Calculated properties

When ZrMo2Si6 (space group C222) is calculated with DFT (r2SCAN), the unit-cell edge length a is 4.827 angstrom, the cell parameter along the b axis is 8.180 angstrom, the lattice parameter c is 6.531 angstrom, the D<sub>calc</sub> is 5.816 g/cm^3 and the ⟨d<sub>NN</sub>⟩ is 2.553 angstrom.

When Mo3Rh2Ni (space group P-6m2) is calculated with DFT (PBEsol), the lowest zone-center optical phonon frequency (negative if imaginary) is 72.00 1/cm.

We ran DFT (r2SCAN) on MnCd3Se4 (space group P-42m) (on the lattice of MnHg3Se4) and found that its computed band gap is 1.2 eV.

When ordered Zr<sub>0.5</sub>Ti<sub>0.5</sub>Se<sub>2</sub> (space group P2/m) (+3% biaxial strain in the (100) plane, other dimensions held) is calculated with rVV10 (remark: doubtful: the average over energy may be far from the value at the Fermi level itself, and can even change the other way), the DOS within ~0.2 eV of E<sub>F</sub> is 0.226 states/eV per atom.

When strontium metaniobate (space group C2/m) is calculated with MS0 (remark: doubtful: it includes the strain energy of another functional's geometry), the ΔH<sub>f</sub> is -3.1 eV/atom.

When ordered Cd<sub>0.25</sub>Hg<sub>0.25</sub>Zn<sub>0.5</sub>Se (space group I-4) is calculated with DFT (r2SCAN), the ΔH<sub>f</sub> is -0.7 eV/atom.

We ran r2SCAN+D4 on ordered BeZnSe<sub>0.5</sub>Te<sub>1.5</sub> (space group Cm) (remark: doubtful: it includes the strain energy of another functional's geometry) and found that its ΔH<sub>f</sub> is -0.6 eV/atom.

We ran DFT (PBEsol) on Ca<sub>4</sub>PbO<sub>5</sub> (space group I4/m) and found that its static ε<sub>r</sub> is 32.